Calculations on the (001) surface of ZrPtGa2 (space group Pnma) (4.9 Å film) with PBEsol yield an E_surf of 1.8 J m-2. With PBEsol, we obtain for the (110) facet of Ti5Mo (space group #2) (thickness t = 7.9 Å) an E_surf of 2.4 J m-2. With WC, we obtain for the (010) surface of K2HgCl4 (space group C2/m) (6.2 Å film) (remark: doubtful: it includes the strain energy of another functional's geometry) an E_surf of 0.2 J m-2. Calculations on the (10-10) facet of Ba2NF (space group #166) (thickness t = 8.0 Å) with LDA (remark: doubtful: it includes the strain energy of another functional's geometry) yield an E_surf of 1.0 J m-2. With r2SCAN, we obtain for the (100) facet of BaSrMgAs2 (space group #36) (thickness t = 9.0 Å) an E_surf of 0.9 J m-2. Calculations on the (100) facet of Sr2Pt2In (space group #15) (thickness t = 9.9 Å) with r2SCAN+D3(BJ)-ATM (remark: doubtful: it includes the strain energy of another functional's geometry) yield an E_surf of 1.0 J m-2. With r2SCAN, we obtain for the (110) facet of Y4N2STe2 (space group #12) (thickness t = 11.1 Å) an E_surf of 0.8 J m-2. With r2SCAN, we obtain for the (001) surface of Fe2GeO5 (space group Cmcm) (14.2 Å film) an E_surf of 1.2 J m-2.